Relaxed structures from a DFT study of NH2 adsorbed on bare IrO2(110)

They can include metastable forms and reference structures, such as a clean host or a free molecule. Learned potentials proposed many of the starting structures, and made any amorphous part.

A slab (H2Ir36NO72), relaxed in r2SCAN+rVV10 with the first 36 atoms held:
111
Lattice="11.395 0 0 -4.3741 10.5221 0 0 0 26" pbc="T T F"
O 0 0 5
O 8.767 1.754 5
O 6.139 3.507 5
O 3.51 5.261 5
O 0.882 7.015 5
O -1.746 8.768 5
O 2.398 0.747 6.21
Ir 4.383 0.877 6.21
Ir 10.081 0.877 6.21
O 6.369 1.006 6.21
O -0.23 2.501 6.21
Ir 1.755 2.631 6.21
Ir 7.453 2.631 6.21
O 3.741 2.76 6.21
O 8.537 4.255 6.21
Ir -0.873 4.384 6.21
Ir 4.824 4.384 6.21
O 1.113 4.513 6.21
O 5.908 6.008 6.21
Ir 2.196 6.138 6.21
Ir 7.894 6.138 6.21
O -1.516 6.267 6.21
O 3.28 7.762 6.21
Ir -0.432 7.891 6.21
Ir 5.266 7.891 6.21
O 7.251 8.021 6.21
O 0.652 9.516 6.21
Ir -3.06 9.645 6.21
Ir 2.638 9.645 6.21
O 4.623 9.774 6.21
O 0 0 7.419
O 8.767 1.754 7.419
O 6.139 3.507 7.419
O 3.51 5.261 7.419
O 0.882 7.015 7.419
O -1.746 8.768 7.419
O 4.248 0.671 8.123
O 1.643 2.474 8.129
O -1.014 4.173 8.123
O 7.795 5.979 8.129
O 5.124 7.683 8.123
O 2.5 9.439 8.125
O 6.741 1.564 9.278
Ir 3.03 1.692 9.337
O 4.115 3.318 9.283
Ir 0.385 3.449 9.346
O 1.474 5.073 9.289
Ir 9.18 5.194 9.344
O -1.139 6.821 9.289
Ir 6.537 6.956 9.338
O 7.623 8.58 9.286
Ir 3.91 8.707 9.342
O 4.995 10.33 9.278
Ir 1.284 10.462 9.341
O 1.945 0.068 9.44
Ir 8.725 1.689 9.364
O -0.685 1.814 9.427
Ir 6.098 3.445 9.366
O 8.081 3.574 9.422
Ir 3.466 5.197 9.37
O 5.454 5.329 9.437
Ir 0.841 6.955 9.37
O 2.825 7.082 9.445
Ir -1.788 8.706 9.373
O 0.198 8.837 9.445
Ir 6.979 10.458 9.369
O 1.811 2.712 10.549
O 4.44 0.963 10.556
O -0.905 4.337 10.579
O 7.949 6.219 10.55
O 5.322 7.974 10.557
O 2.7 9.74 10.561
O 8.676 1.607 11.316
O 6.047 3.368 11.318
O 3.417 5.124 11.32
O 0.786 6.881 11.32
O -1.838 8.633 11.326
O 6.929 10.382 11.324
Ir 1.657 2.481 12.446
O 8.44 4.113 12.44
Ir 7.794 5.993 12.445
O 2.304 0.607 12.532
Ir 4.284 0.73 12.46
O -0.312 2.341 12.526
Ir 7.357 2.482 12.541
Ir 4.727 4.238 12.549
O 1.012 4.371 12.536
O 5.814 5.866 12.514
Ir 2.1 5.998 12.546
O 3.186 7.623 12.532
Ir 5.166 7.743 12.461
O 0.558 9.377 12.527
Ir 2.538 9.498 12.466
Ir 9.982 0.726 12.553
O 6.269 0.863 12.601
O 3.641 2.615 12.591
Ir -0.967 4.24 12.565
O -1.623 6.136 12.611
Ir -0.528 7.753 12.556
O 7.153 7.873 12.608
Ir -3.158 9.499 12.559
O 4.525 9.626 12.6
O 8.673 1.617 13.71
O 6.064 3.389 13.709
O 3.425 5.138 13.71
O 0.804 6.897 13.713
O -1.823 8.652 13.723
O 6.931 10.393 13.723
N -1.036 4.149 14.455
H -0.739 3.331 14.972
H -1.478 4.862 15.021

A slab (H2Ir36NO72), relaxed in r2SCAN+rVV10 with the first 36 atoms held:
111
Lattice="11.395 0 0 -4.3741 10.5221 0 0 0 26" pbc="T T F"
O 0 0 5
O 8.767 1.754 5
O 6.139 3.507 5
O 3.51 5.261 5
O 0.882 7.015 5
O -1.746 8.768 5
O 2.398 0.747 6.21
Ir 4.383 0.877 6.21
Ir 10.081 0.877 6.21
O 6.369 1.006 6.21
O -0.23 2.501 6.21
Ir 1.755 2.631 6.21
Ir 7.453 2.631 6.21
O 3.741 2.76 6.21
O 8.537 4.255 6.21
Ir -0.873 4.384 6.21
Ir 4.824 4.384 6.21
O 1.113 4.513 6.21
O 5.908 6.008 6.21
Ir 2.196 6.138 6.21
Ir 7.894 6.138 6.21
O -1.516 6.267 6.21
O 3.28 7.762 6.21
Ir -0.432 7.891 6.21
Ir 5.266 7.891 6.21
O 7.251 8.021 6.21
O 0.652 9.516 6.21
Ir -3.06 9.645 6.21
Ir 2.638 9.645 6.21
O 4.623 9.774 6.21
O 0 0 7.419
O 8.767 1.754 7.419
O 6.139 3.507 7.419
O 3.51 5.261 7.419
O 0.882 7.015 7.419
O -1.746 8.768 7.419
O 4.242 0.665 8.123
O 1.653 2.465 8.129
O -1.011 4.18 8.123
O 7.756 5.931 8.125
O 5.128 7.681 8.123
O 2.528 9.492 8.129
O 6.736 1.567 9.288
Ir 3.037 1.679 9.346
O 4.119 3.308 9.288
Ir 0.4 3.447 9.337
O 1.484 5.073 9.283
Ir 9.167 5.201 9.341
O -1.143 6.825 9.278
Ir 6.539 6.952 9.342
O 7.622 8.577 9.278
Ir 3.913 8.706 9.338
O 4.996 10.332 9.286
Ir 1.273 10.471 9.344
O 1.938 0.064 9.427
Ir 8.725 1.691 9.373
O -0.683 1.821 9.44
Ir 6.1 3.446 9.37
O 8.084 3.575 9.445
Ir 3.469 5.195 9.37
O 5.455 5.327 9.445
Ir 0.841 6.953 9.366
O 2.827 7.082 9.437
Ir -1.79 8.704 9.364
O 0.198 8.834 9.422
Ir 6.978 10.459 9.369
O 1.809 2.713 10.549
O 4.353 0.831 10.579
O -0.815 4.468 10.556
O 7.957 6.231 10.561
O 5.32 7.975 10.557
O 2.692 9.727 10.55
O 8.677 1.615 11.326
O 6.052 3.366 11.32
O 3.42 5.121 11.32
O 0.789 6.875 11.318
O -1.847 8.627 11.316
O 6.927 10.382 11.324
Ir 1.655 2.482 12.446
O 0.558 9.37 12.439
Ir 2.543 9.497 12.445
O 2.281 0.609 12.524
O -0.324 2.359 12.531
O 3.647 2.611 12.54
O 8.445 4.114 12.526
Ir -0.97 4.235 12.46
Ir 4.732 4.24 12.546
O 5.816 5.867 12.532
Ir 2.099 5.991 12.549
Ir 7.796 5.989 12.467
O 3.185 7.619 12.514
Ir -0.532 7.745 12.542
Ir 5.167 7.742 12.461
Ir 4.287 0.733 12.564
Ir 9.983 0.729 12.559
O 6.288 0.855 12.611
Ir 7.362 2.487 12.556
O 1.018 4.364 12.592
O -1.61 6.119 12.601
O 7.152 7.872 12.601
Ir -3.162 9.495 12.553
O 4.524 9.626 12.608
O 8.689 1.637 13.723
O 6.061 3.389 13.713
O 3.43 5.135 13.71
O 0.801 6.899 13.709
O -1.836 8.629 13.71
O 6.937 10.389 13.723
N 4.223 0.625 14.453
H 5.044 0.458 15.021
H 3.35 0.581 14.965

A slab (H2Ir36NO72), relaxed in r2SCAN+rVV10 with the first 36 atoms held:
111
Lattice="11.395 0 0 -4.3741 10.5221 0 0 0 26" pbc="T T F"
O 0 0 5
O 8.767 1.754 5
O 6.139 3.507 5
O 3.51 5.261 5
O 0.882 7.015 5
O -1.746 8.768 5
O 2.398 0.747 6.21
Ir 4.383 0.877 6.21
Ir 10.081 0.877 6.21
O 6.369 1.006 6.21
O -0.23 2.501 6.21
Ir 1.755 2.631 6.21
Ir 7.453 2.631 6.21
O 3.741 2.76 6.21
O 8.537 4.255 6.21
Ir -0.873 4.384 6.21
Ir 4.824 4.384 6.21
O 1.113 4.513 6.21
O 5.908 6.008 6.21
Ir 2.196 6.138 6.21
Ir 7.894 6.138 6.21
O -1.516 6.267 6.21
O 3.28 7.762 6.21
Ir -0.432 7.891 6.21
Ir 5.266 7.891 6.21
O 7.251 8.021 6.21
O 0.652 9.516 6.21
Ir -3.06 9.645 6.21
Ir 2.638 9.645 6.21
O 4.623 9.774 6.21
O 0 0 7.419
O 8.767 1.754 7.419
O 6.139 3.507 7.419
O 3.51 5.261 7.419
O 0.882 7.015 7.419
O -1.746 8.768 7.419
O 4.246 0.671 8.125
O 1.62 2.425 8.123
O -0.986 4.227 8.129
O 7.752 5.926 8.123
O 5.167 7.733 8.129
O 2.496 9.437 8.123
O 6.741 1.562 9.279
Ir 3.03 1.694 9.341
O 4.113 3.318 9.279
Ir 0.402 3.446 9.338
O 1.487 5.072 9.283
Ir 9.152 5.202 9.346
O -1.154 6.827 9.289
Ir 6.552 6.948 9.344
O 7.628 8.575 9.289
Ir 3.909 8.71 9.338
O 4.995 10.334 9.286
Ir 1.282 10.461 9.342
O 1.944 0.069 9.444
Ir 8.725 1.69 9.369
O -0.683 1.822 9.44
Ir 6.096 3.443 9.364
O 8.082 3.568 9.426
Ir 3.469 5.199 9.366
O 5.453 5.328 9.422
Ir 0.838 6.951 9.37
O 2.826 7.083 9.437
Ir -1.787 8.709 9.37
O 0.197 8.836 9.444
Ir 6.979 10.46 9.373
O -0.817 4.466 10.549
O 4.446 0.971 10.561
O 1.811 2.716 10.556
O 7.863 6.093 10.579
O 5.321 7.973 10.55
O 2.694 9.728 10.557
O 8.675 1.614 11.325
O 6.048 3.361 11.316
O 3.418 5.122 11.318
O 0.789 6.878 11.32
O -1.843 8.635 11.32
O 6.928 10.387 11.326
Ir -0.971 4.236 12.446
O 5.811 5.867 12.438
Ir 5.166 7.748 12.445
O 2.304 0.61 12.527
Ir 4.284 0.73 12.467
O -0.324 2.361 12.531
Ir 1.656 2.485 12.46
O 8.455 4.095 12.523
Ir 4.729 4.237 12.542
Ir 2.099 5.992 12.549
O -1.616 6.125 12.54
O 3.186 7.62 12.513
Ir -0.528 7.752 12.546
O 0.558 9.377 12.532
Ir 2.538 9.498 12.461
Ir 9.983 0.731 12.559
O 6.271 0.859 12.601
Ir 7.354 2.48 12.553
O 3.642 2.617 12.602
O 1.013 4.37 12.592
Ir 7.8 5.994 12.564
O 7.144 7.889 12.611
Ir -3.157 9.507 12.556
O 4.525 9.627 12.609
O 8.678 1.626 13.723
O 6.046 3.372 13.71
O 3.437 5.143 13.709
O 0.797 6.893 13.71
O -1.824 8.652 13.713
O 6.944 10.407 13.723
N 7.721 5.893 14.452
H 8.018 5.072 14.965
H 7.249 6.587 15.018

A slab (H2Ir36NO72), relaxed in r2SCAN+rVV10 with the first 36 atoms held:
111
Lattice="11.395 0 0 -4.3741 10.5221 0 0 0 26" pbc="T T F"
O 0 0 5
O 8.767 1.754 5
O 6.139 3.507 5
O 3.51 5.261 5
O 0.882 7.015 5
O -1.746 8.768 5
O 2.398 0.747 6.21
Ir 4.383 0.877 6.21
Ir 10.081 0.877 6.21
O 6.369 1.006 6.21
O -0.23 2.501 6.21
Ir 1.755 2.631 6.21
Ir 7.453 2.631 6.21
O 3.741 2.76 6.21
O 8.537 4.255 6.21
Ir -0.873 4.384 6.21
Ir 4.824 4.384 6.21
O 1.113 4.513 6.21
O 5.908 6.008 6.21
Ir 2.196 6.138 6.21
Ir 7.894 6.138 6.21
O -1.516 6.267 6.21
O 3.28 7.762 6.21
Ir -0.432 7.891 6.21
Ir 5.266 7.891 6.21
O 7.251 8.021 6.21
O 0.652 9.516 6.21
Ir -3.06 9.645 6.21
Ir 2.638 9.645 6.21
O 4.623 9.774 6.21
O 0 0 7.419
O 8.767 1.754 7.419
O 6.139 3.507 7.419
O 3.51 5.261 7.419
O 0.882 7.015 7.419
O -1.746 8.768 7.419
O 4.267 0.697 8.129
O 1.685 2.498 8.125
O -0.969 4.247 8.13
O 7.804 5.995 8.13
O 5.17 7.775 8.125
O 2.517 9.469 8.129
O 6.752 1.58 9.296
Ir 3.044 1.707 9.35
O 4.125 3.335 9.303
Ir 0.418 3.459 9.335
O 1.494 5.086 9.305
O -1.134 6.839 9.306
Ir 6.544 6.974 9.335
O 7.633 8.593 9.305
Ir 3.918 8.727 9.35
O 5.006 10.35 9.303
O 1.955 0.085 9.425
Ir 8.739 1.707 9.362
O -0.666 1.835 9.409
Ir 6.106 3.463 9.362
O 8.092 3.588 9.385
Ir 3.479 5.215 9.376
Ir 9.178 5.216 9.357
O 5.461 5.35 9.409
Ir 0.855 6.97 9.368
O 2.839 7.099 9.425
Ir -1.777 8.726 9.368
O 0.21 8.853 9.432
Ir 1.294 10.478 9.351
Ir 6.991 10.476 9.376
O 4.44 0.964 10.573
O 1.801 2.714 10.57
O -0.83 4.333 10.555
O 7.83 6.158 10.555
O 5.325 7.966 10.57
O 2.696 9.731 10.573
O 8.694 1.614 11.31
O 6.038 3.387 11.31
O 3.448 5.164 11.336
O 0.856 6.944 11.315
O -1.801 8.717 11.315
O 6.956 10.428 11.336
O 8.44 4.111 12.164
O -1.546 6.222 12.227
O 2.309 0.678 12.539
Ir 4.298 0.789 12.483
Ir 7.37 2.506 12.51
Ir 1.634 2.566 12.489
Ir -1.033 4.35 12.527
Ir 7.924 5.977 12.527
O 3.251 7.653 12.539
Ir -0.477 7.824 12.514
Ir 5.253 7.755 12.489
Ir 2.59 9.532 12.483
Ir 10.015 0.782 12.567
O 6.292 0.89 12.632
O -0.345 2.44 12.625
O 3.64 2.675 12.597
Ir 4.763 4.287 12.567
O 5.897 5.879 12.625
Ir 2.128 6.035 12.567
O 0.601 9.44 12.574
Ir -3.129 9.542 12.567
O 4.583 9.648 12.596
O 0.99 4.45 12.672
O 7.24 7.883 12.672
O 8.693 1.693 13.699
O 6.111 3.416 13.699
O 3.457 5.181 13.729
O 0.801 6.938 13.702
O -1.786 8.663 13.702
O 6.968 10.443 13.729
N 9.117 5.12 14.203
H 8.646 4.416 14.766
H -1.826 5.798 14.811

A slab (H2Ir36NO72, net moment 1 μB), relaxed in r2SCAN+rVV10 with the first 36 atoms held:
111
Lattice="11.395 0 0 -4.3741 10.5221 0 0 0 26" pbc="T T F"
O 0 0 5
O 8.767 1.754 5
O 6.139 3.507 5
O 3.51 5.261 5
O 0.882 7.015 5
O -1.746 8.768 5
O 2.398 0.747 6.21
Ir 4.383 0.877 6.21
Ir 10.081 0.877 6.21
O 6.369 1.006 6.21
O -0.23 2.501 6.21
Ir 1.755 2.631 6.21
Ir 7.453 2.631 6.21
O 3.741 2.76 6.21
O 8.537 4.255 6.21
Ir -0.873 4.384 6.21
Ir 4.824 4.384 6.21
O 1.113 4.513 6.21
O 5.908 6.008 6.21
Ir 2.196 6.138 6.21
Ir 7.894 6.138 6.21
O -1.516 6.267 6.21
O 3.28 7.762 6.21
Ir -0.432 7.891 6.21
Ir 5.266 7.891 6.21
O 7.251 8.021 6.21
O 0.652 9.516 6.21
Ir -3.06 9.645 6.21
Ir 2.638 9.645 6.21
O 4.623 9.774 6.21
O 0 0 7.419
O 8.767 1.754 7.419
O 6.139 3.507 7.419
O 3.51 5.261 7.419
O 0.882 7.015 7.419
O -1.746 8.768 7.419
O 4.246 0.67 8.125
O 1.62 2.423 8.123
O -0.986 4.221 8.127
O 7.754 5.928 8.123
O 5.16 7.726 8.127
O 2.497 9.439 8.123
O 6.741 1.562 9.279
Ir 3.029 1.692 9.341
O 4.112 3.317 9.279
Ir 0.402 3.444 9.336
O 1.486 5.07 9.282
Ir 9.154 5.203 9.344
O -1.154 6.825 9.289
Ir 6.549 6.946 9.344
O 7.627 8.572 9.289
Ir 3.908 8.708 9.337
O 4.994 10.333 9.284
Ir 1.281 10.46 9.341
O 1.944 0.067 9.445
Ir 8.725 1.69 9.369
O -0.684 1.82 9.439
Ir 6.096 3.443 9.366
O 8.082 3.57 9.427
Ir 3.468 5.198 9.367
O 5.452 5.327 9.425
Ir 0.837 6.95 9.37
O 2.825 7.082 9.438
Ir -1.788 8.706 9.37
O 0.197 8.835 9.445
Ir 6.978 10.457 9.372
O -0.82 4.461 10.548
O 5.319 7.971 10.549
O 4.445 0.969 10.561
O 1.81 2.714 10.555
O 7.864 6.093 10.578
O 2.693 9.728 10.556
O 8.675 1.614 11.324
O 6.046 3.363 11.319
O 3.416 5.121 11.319
O 0.789 6.876 11.321
O -1.843 8.63 11.322
O 6.926 10.383 11.326
Ir -0.971 4.233 12.445
Ir 5.162 7.745 12.445
O 2.303 0.605 12.528
Ir 4.282 0.728 12.466
O -0.326 2.357 12.527
Ir 1.655 2.481 12.459
O 8.453 4.096 12.525
Ir 4.726 4.236 12.546
O 5.799 5.867 12.469
O 3.182 7.618 12.516
Ir -0.53 7.747 12.549
O 0.555 9.374 12.528
Ir 2.535 9.496 12.459
Ir 9.981 0.728 12.557
O 6.27 0.857 12.599
Ir 7.353 2.48 12.554
O 3.641 2.614 12.599
O 1.012 4.366 12.592
Ir 2.096 5.989 12.551
Ir 7.797 5.992 12.568
O -1.607 6.119 12.556
O 7.142 7.884 12.606
Ir -3.159 9.502 12.557
O 4.523 9.625 12.602
O 8.677 1.625 13.722
O 6.043 3.369 13.715
O 3.431 5.136 13.713
O 0.796 6.891 13.713
O -1.826 8.647 13.717
O 6.941 10.401 13.722
N 7.736 5.906 14.468
H 8.141 5.143 14.996
H 7.2 6.554 15.031

A slab (H2Ir36NO72, net moment 0.1 μB), relaxed in rev-vdW-DF2 with the first 36 atoms held:
111
Lattice="11.4679 0 0 -4.4021 10.5894 0 0 0 26.1664" pbc="T T F"
O 0 0 5.032
O 8.823 1.765 5.032
O 6.178 3.529 5.032
O 3.533 5.295 5.032
O 0.888 7.06 5.032
O -1.757 8.824 5.032
O 2.413 0.752 6.25
Ir 4.411 0.883 6.25
Ir 10.146 0.883 6.25
O 6.41 1.012 6.25
O -0.232 2.517 6.25
Ir 1.766 2.648 6.25
Ir 7.501 2.648 6.25
O 3.765 2.778 6.25
O 8.592 4.282 6.25
Ir -0.879 4.412 6.25
Ir 4.855 4.412 6.25
O 1.12 4.542 6.25
O 5.946 6.046 6.25
Ir 2.21 6.177 6.25
Ir 7.944 6.177 6.25
O -1.526 6.307 6.25
O 3.301 7.812 6.25
Ir -0.435 7.941 6.25
Ir 5.3 7.941 6.25
O 7.297 8.072 6.25
O 0.656 9.577 6.25
Ir -3.08 9.707 6.25
Ir 2.655 9.707 6.25
O 4.653 9.837 6.25
O 0 0 7.467
O 8.823 1.765 7.467
O 6.178 3.529 7.467
O 3.533 5.295 7.467
O 0.888 7.06 7.467
O -1.757 8.824 7.467
O 4.251 0.642 8.19
O 1.608 2.406 8.188
O -1.03 4.203 8.196
O 7.778 5.928 8.193
O 5.163 7.722 8.196
O 2.491 9.466 8.189
O 6.773 1.556 9.325
O 4.128 3.322 9.325
O 1.484 5.087 9.328
O -1.172 6.853 9.336
O 7.665 8.612 9.336
O 5.016 10.382 9.331
Ir 3.037 1.686 9.407
Ir 8.77 1.683 9.431
Ir 0.393 3.45 9.404
Ir 6.124 3.448 9.428
Ir 3.479 5.215 9.429
Ir 9.202 5.218 9.415
Ir 0.832 6.979 9.433
Ir 6.579 6.975 9.414
Ir -1.811 8.747 9.432
Ir 3.922 8.747 9.405
Ir 1.278 10.51 9.408
Ir 7.012 10.509 9.435
O 1.945 0.051 9.527
O -0.7 1.815 9.523
O 8.121 3.573 9.51
O 5.474 5.342 9.506
O 2.831 7.11 9.521
O 0.186 8.874 9.527
O 4.466 0.965 10.632
O 1.817 2.723 10.627
O -0.823 4.486 10.62
O 5.347 8.021 10.622
O 2.704 9.782 10.629
O 7.902 6.113 10.662
O 8.711 1.594 11.401
O 6.064 3.353 11.394
O 3.417 5.125 11.396
O 0.776 6.895 11.399
O -1.873 8.66 11.398
O 6.954 10.425 11.404
Ir -0.998 4.226 12.539
O 5.818 5.877 12.55
Ir 5.171 7.765 12.539
O 2.3 0.584 12.642
Ir 4.288 0.701 12.564
Ir 10.023 0.701 12.645
O -0.345 2.346 12.643
Ir 1.644 2.465 12.557
Ir 7.377 2.462 12.638
O 8.49 4.09 12.618
Ir 4.734 4.229 12.629
Ir 2.088 5.996 12.638
O -1.644 6.124 12.644
O 3.184 7.642 12.63
Ir -0.554 7.768 12.634
O 0.54 9.408 12.645
Ir -3.2 9.534 12.643
Ir 2.529 9.526 12.559
O 6.285 0.827 12.705
O 3.64 2.595 12.705
O 0.994 4.358 12.697
Ir 7.826 6 12.653
O 7.163 7.903 12.702
O 4.527 9.651 12.712
O 8.71 1.603 13.815
O 6.06 3.359 13.803
O 3.432 5.137 13.804
O 0.778 6.901 13.806
O -1.86 8.671 13.807
O 6.962 10.434 13.816
N 7.757 5.908 14.553
H 8.192 5.155 15.088
H 7.221 6.567 15.12

A slab (H2Ir36NO72, net moment 0.5 μB), relaxed in vdW-DF2 with the first 36 atoms held:
111
Lattice="11.7722 0 0 -4.5189 10.8703 0 0 0 26.8606" pbc="T T F"
O 0 0 5.165
O 9.057 1.812 5.165
O 6.342 3.623 5.165
O 3.626 5.435 5.165
O 0.911 7.247 5.165
O -1.804 9.058 5.165
O 2.477 0.772 6.416
Ir 4.528 0.906 6.416
Ir 10.415 0.906 6.416
O 6.58 1.039 6.416
O -0.238 2.584 6.416
Ir 1.813 2.718 6.416
Ir 7.7 2.718 6.416
O 3.865 2.851 6.416
O 8.82 4.396 6.416
Ir -0.902 4.529 6.416
Ir 4.984 4.529 6.416
O 1.15 4.662 6.416
O 6.104 6.207 6.416
Ir 2.269 6.341 6.416
Ir 8.155 6.341 6.416
O -1.566 6.474 6.416
O 3.389 8.019 6.416
Ir -0.446 8.152 6.416
Ir 5.44 8.152 6.416
O 7.491 8.287 6.416
O 0.674 9.831 6.416
Ir -3.161 9.964 6.416
Ir 2.725 9.964 6.416
O 4.776 10.098 6.416
O 0 0 7.665
O 9.057 1.812 7.665
O 6.342 3.623 7.665
O 3.626 5.435 7.665
O 0.911 7.247 7.665
O -1.804 9.058 7.665
O 4.393 0.703 8.415
O 1.679 2.513 8.412
O -1.032 4.349 8.42
O 8.016 6.133 8.421
O 5.325 7.965 8.42
O 2.587 9.761 8.413
O 6.966 1.618 9.601
O 4.251 3.43 9.6
O 1.536 5.242 9.603
O -1.189 7.055 9.612
O 7.882 8.86 9.613
O 5.162 10.678 9.605
Ir 3.133 1.753 9.667
Ir 9.017 1.751 9.687
Ir 0.418 3.563 9.663
Ir 6.301 3.562 9.685
Ir 3.587 5.375 9.685
Ir 9.462 5.381 9.676
O 5.636 5.508 9.749
Ir 0.869 7.186 9.689
Ir 6.769 7.182 9.676
Ir -1.843 9 9.689
Ir 4.041 9.001 9.663
Ir 1.327 10.812 9.667
Ir 7.213 10.809 9.691
O 2.012 0.075 9.765
O -0.703 1.886 9.761
O 8.353 3.693 9.752
O 2.922 7.322 9.76
O 0.208 9.134 9.765
O 4.585 0.99 10.928
O 1.865 2.794 10.923
O -0.846 4.602 10.915
O 5.486 8.231 10.916
O 2.775 10.042 10.924
O 8.126 6.297 10.962
O 8.973 1.683 11.711
O 6.256 3.491 11.706
O 3.54 5.308 11.708
O 0.83 7.125 11.711
O -1.887 8.938 11.709
O 7.171 10.749 11.714
Ir 4.438 0.771 12.918
Ir 1.725 2.582 12.911
Ir -0.986 4.389 12.89
O 5.999 6.088 12.936
Ir 5.342 8.023 12.889
Ir 2.632 9.831 12.911
O 2.396 0.649 13.007
Ir 10.325 0.771 12.998
O -0.319 2.458 13.004
Ir 7.609 2.58 12.991
O 8.753 4.249 12.976
Ir 4.893 4.394 12.986
Ir 2.179 6.207 12.993
Ir 8.068 6.211 13.007
O -1.644 6.335 13.007
O 3.303 7.896 12.997
Ir -0.533 8.024 12.989
O 7.386 8.165 13.043
O 0.589 9.708 13.008
Ir -3.249 9.837 12.994
O 6.488 0.902 13.06
O 3.772 2.715 13.06
O 1.057 4.525 13.054
O 4.682 9.96 13.062
O 8.976 1.695 14.189
O 6.257 3.5 14.181
O 3.553 5.32 14.183
O 0.832 7.132 14.184
O -1.879 8.945 14.184
O 7.179 10.757 14.19
N 8.018 6.14 14.951
H 8.564 5.479 15.495
H 7.398 6.716 15.511

A slab (H2Ir36NO72, net moment 0.4 μB), relaxed in RPBE with the first 36 atoms held:
111
Lattice="11.5876 0 0 -4.448 10.6999 0 0 0 26.4394" pbc="T T F"
O 0 0 5.085
O 8.915 1.784 5.085
O 6.243 3.566 5.085
O 3.569 5.35 5.085
O 0.897 7.134 5.085
O -1.776 8.916 5.085
O 2.438 0.76 6.315
Ir 4.457 0.892 6.315
Ir 10.251 0.892 6.315
O 6.477 1.023 6.315
O -0.234 2.543 6.315
Ir 1.785 2.675 6.315
Ir 7.579 2.675 6.315
O 3.804 2.807 6.315
O 8.681 4.327 6.315
Ir -0.888 4.458 6.315
Ir 4.905 4.458 6.315
O 1.132 4.589 6.315
O 6.008 6.109 6.315
Ir 2.233 6.242 6.315
Ir 8.027 6.242 6.315
O -1.542 6.373 6.315
O 3.335 7.893 6.315
Ir -0.439 8.024 6.315
Ir 5.355 8.024 6.315
O 7.373 8.157 6.315
O 0.663 9.677 6.315
Ir -3.112 9.808 6.315
Ir 2.683 9.808 6.315
O 4.701 9.939 6.315
O 0 0 7.544
O 8.915 1.784 7.544
O 6.243 3.566 7.544
O 3.569 5.35 7.544
O 0.897 7.134 7.544
O -1.776 8.916 7.544
O 4.34 0.716 8.278
O 1.667 2.497 8.275
O -0.997 4.312 8.283
O 7.903 6.055 8.285
O 5.264 7.873 8.283
O 2.562 9.63 8.276
O 6.869 1.61 9.467
Ir 3.095 1.743 9.511
Ir 8.887 1.741 9.539
O 4.197 3.395 9.467
Ir 0.422 3.525 9.507
Ir 6.214 3.523 9.537
O 1.525 5.178 9.469
Ir 3.542 5.309 9.537
Ir 9.322 5.315 9.524
O -1.158 6.964 9.478
Ir 0.867 7.091 9.54
Ir 6.677 7.086 9.523
O 7.772 8.74 9.48
Ir -1.803 8.877 9.54
Ir 3.989 8.876 9.508
O 5.093 10.529 9.472
Ir 1.318 10.659 9.511
Ir 7.112 10.657 9.542
O 1.991 0.09 9.598
O -0.681 1.872 9.594
O 8.231 3.651 9.587
O 5.559 5.437 9.584
O 2.887 7.223 9.591
O 0.214 9.006 9.598
O 1.841 2.76 10.748
O -0.828 4.538 10.742
O 5.405 8.108 10.743
O 2.738 9.892 10.748
O 4.52 0.986 10.753
O 8.008 6.213 10.793
O 8.856 1.693 11.538
O 6.182 3.47 11.532
O 3.509 5.261 11.533
O 0.84 7.048 11.535
O -1.835 8.835 11.534
O 7.081 10.616 11.539
Ir 4.393 0.796 12.707
Ir 1.72 2.58 12.7
Ir -0.949 4.36 12.682
O 5.936 6.029 12.747
Ir 5.287 7.934 12.682
Ir 2.617 9.712 12.7
O 2.384 0.68 12.811
Ir 10.187 0.797 12.8
O -0.29 2.461 12.812
Ir 7.513 2.575 12.795
O 8.641 4.221 12.804
Ir 4.841 4.361 12.787
Ir 2.169 6.147 12.794
Ir 7.966 6.151 12.823
O -1.598 6.272 12.804
O 3.279 7.81 12.802
Ir -0.499 7.937 12.789
O 0.607 9.595 12.812
Ir -3.173 9.723 12.797
O 6.409 0.919 12.861
O 3.734 2.707 12.86
O 1.061 4.489 12.854
O 7.293 8.075 12.857
O 4.633 9.836 12.866
O 8.856 1.699 13.976
O 6.176 3.471 13.966
O 3.519 5.269 13.967
O 0.843 7.058 13.967
O -1.819 8.85 13.966
O 7.093 10.629 13.976
N 7.933 6.111 14.742
H 8.417 5.405 15.293
H 7.393 6.769 15.3
